Cu₂GeS₂Te (Cc) by r²SCAN+rVV10 => G 31 GPa, Young modulus 82 GPa
Nd₄O₄S₃ (Amm2) by r²SCAN+rVV10 => volume 19 Å^3/atom
As₈LiO₃₂Sr₃Zr₄ (P1), (103) slab by r2SCAN (remark: perhaps lowered by a distortion) => surface formation energy 0.6 J/m²
NaCuHfSe3 (Pnma) by r2SCAN => lowest energy change on exchanging the positions of two dissimilar atoms 2.00 eV
Cd5Te4S (R3m) by r²SCAN+rVV10 => calculated smallest valence-to-conduction band separation at the same k-point 0.69 eV
Ta-Ni-Al compound TaNi₂Al₅ (I4/mmm) by r2SCAN => bulk modulus B0 154 GPa
yttrium bismuth oxide YBiO₄ (P2/c) by HSE06 => calculated energy band gap 2.2 eV
zinc chromium hafnium fluoride Zn₇CrHf₈F₄₈ (C2/m) by PBE0 (remark: the magnetic order is undecided) => largest local moment 3.20 μB, saturation magnetisation μ_0M_s 0.04 T
LaGaSn (Cmcm) by r²SCAN+rVV10 => formation energy per atom -0.5 eV atom⁻¹
Bi16Mg7InO48 (Fmmm) by r2SCAN => volume 13 Å^3/atom
hafnium germanide Hf₃Ge₂ (P4/mbm), dilute Mo solute by r2SCAN => Hf-site substitutional solution enthalpy of Mo -0.09 eV, Hf-site substitutional solution enthalpy of Mo at solute saturation 0.15 eV, Mo_Hf defect relaxation volume ΔV_rel -7.8 Å3, solute–vacancy binding energy of Mo substituting for Hf 0.13 eV
Cr8Rh (I4/mmm) by r2SCAN => calculated energy band gap 0.0 eV
Nd-Ni-Ga compound NdNiGa (Pnma), (201) slab, without spin polarization by r2SCAN => surface formation energy 1.2 J/m²
calcium magnesium vanadium oxide Ca₇Mg₄VO₁₂ (P3m1) by PBE0 => volume 12 Å^3/atom
Ta2Nb3C4F (C2/m), no spin by r2SCAN => volume 12 Å^3/atom
Sn5Se7 (C2/m) by r2SCAN => G 16 GPa, Young modulus 40 GPa
manganese cobalt germanide Mn₄Co₁₁Ge₅ (I4/m) by r2SCAN => volume 12 Å^3/atom
Pa-Ti-Tc compound PaTiTc₂ (Fm3̄m) by r2SCAN => γ (most stable face and termination) 1.52 J/m²
barium strontium titanium oxide BaSr₃Ti₄O₁₂ (I4mm), interstitial F by the study of a defect (r²SCAN, against HSE06's band edges) => energy of formation of the defect with the Fermi energy at the gap centre, in the growth limit that favours it 2.74 eV, interstitial formation energy at mid-gap (elemental reference) -0.63 eV
GeO₃₂Ti₇Zn₁₆ (C2/m), (221̄) slab by r2SCAN => surface formation energy 1.0 J/m²
AgCuSnTe₄Zn (I4̄), (100) slab by the study of adsorption in HSE06+D4 (starting from r²SCAN's structures) => CO adsorption energy (HSE06+D4) -0.44 eV
barium bismuth magnesium oxide Ba₃Bi₂MgO₉ (P3̄m1) by r²SCAN+rVV10 => G 79 GPa, Young modulus 194 GPa
zirconium manganese germanide ZrMnGe (Pnma) by r2SCAN => bulk modulus B0 121 GPa
CdGe₃Te₄ (Pm) by HSE06 => calculated energy band gap 0.0 eV
grossite calcium dialuminate by HSE06 => total magnetic moment per atom 0.0 Bohr magnetons per atom
ordered Hf₀.₇₅Zr₀.₂₅O₂ (P4̄m2) by r2SCAN => volume 14 Å^3/atom
Nb-Ga compound Nb₁₁Ga₄ (P2/m) by PBEsol => G 74 GPa, Young modulus 194 GPa
spinel Al₅LiO₈ by HSE06 => calculated smallest valence-to-conduction band separation at the same k-point 7.46 eV
HgLi₂Se₄Si (I4̄2m) by HSE06 => calculated energy band gap 2.3 eV
ordered Mg₀.₅Cd₀.₅Se (P4̄m2), gap: HSE06, wavelength: 589, thickness: 500 by r2SCAN => calculated Kane energy at the minimum direct band gap 7.04 eV
Laves phase Cu₃Mg₂Si, (0001) slab by r2SCAN => surface formation energy 1.5 J/m²
rubidium platinum carbide Rb₂PtC₂ (P3̄m1) by an optimally tuned hybrid (PBE-based, with a spin-orbit correction) => offset of the lowest direct gap above the band gap, calculated with the optimally tuned hybrid 0.00 eV